We ran HSE06 hybrid DFT on a Ga dopant on a Zn site (Ga_Zn) in intermetallic Cu3Zn (I4/mmm, tetragonal) (sublattice concentration 1/9) and found that its substitutional energy is -0.24 eV.